First-principles data

crystal; space group; case; functional; result
Cr2Al; P-3m1; (10-10) surface plane, 3.5 Å thick film; HSE; D(E) averaged from about 0.2 eV below to about 0.2 eV above E_F 0.576 states/eV per atom
Ba3Zn2P4; C2/m; (010) surface plane, 8.6 Å thick film; HSE03; calculated E_g (direct) 0.595 eV